First-principles data

Compound; Symmetry; expt.; Method; Result
Fe3(PO4)2·4H2O; P21/c; refractive index = 1.675 (ludlamite, at 589 nm, single tabulated value); r²SCAN+U shifted to the HSE06 gap; "589 nm index of refraction with vibration direction approximately normal to (100) 1.67; refractive index nb at 589 nm 1.68; principal index of refraction at λ = 589 nm with vibration direction 7° from c 1.70"
RuBr4; No. 10; -; r²SCAN+rVV10 shifted to the HSE06 gap; "principal index of refraction at λ = 589 nm with vibration direction 44° from c 3.21; refractive index nb at 589 nm 2.51; refractive index for 589 nm light polarised at an angle of 42° to the a-axis 2.61"
C28H34N4O4; No. 2; -; r²SCAN+rVV10 shifted to the HSE06 gap; "principal index of refraction at λ = 589 nm with vibration direction 55° from c 1.54; real part of the refractive index at 589 nm with the electric field 31° off the b axis 1.83; refractive index for 589 nm light polarised at an angle of 23° to the a-axis 2.17"
Tl2Au2UTe4; No. 12; -; r²SCAN+rVV10 shifted to the HSE06 gap; "principal index of refraction at λ = 589 nm with vibration direction 32° from c 3.74; refractive index nb at 589 nm 4.12; refractive index for 589 nm light polarised at an angle of 53° to the a-axis 4.43"
NaFeNbSe3; No. 11; -; r²SCAN shifted to the HSE06 gap; "refractive index nb at 589 nm 3.09; refractive index for 589 nm light polarised at an angle of 28° to the a-axis 3.09; principal index of refraction at λ = 589 nm with vibration direction 50° from c 3.44"
ordered Ba0.5Ca0.5BeBO3F; No. 165; -; r²SCAN shifted to the HSE06 gap; "n(E ⊥ c) at 589 nm 1.66; refractive index at 589 nm for light polarized along c 1.63"
Na3IrCl7; No. 8; -; r²SCAN+rVV10 shifted to the HSE06 gap; "principal index of refraction at λ = 589 nm with vibration direction 31° from c 1.82; refractive index nb at 589 nm 2.10; refractive index for 589 nm light polarised at an angle of 37° to the a-axis 2.60"
Cs2P3; No. 70; -; r²SCAN+rVV10 shifted to the HSE06 gap; "refractive index na at 589 nm 4.45; refractive index nb at 589 nm 2.87; refractive index at 589 nm for light polarized along c 2.34"